Calculated properties

| formula | space group | method | result |
|---|---|---|---|
| CaScAsO | Pmma, #51 | r²SCAN shifted to the HSE06 gap | direct absorption onset at α = 10 μm⁻¹ 2.41 eV |
| Mn3Co | P4/mmm | r²SCAN+SOC | magnetocrystalline anisotropy coefficient -0.67 MJ/m³; anisotropy energy E_ani -0.054 meV per magnetic atom |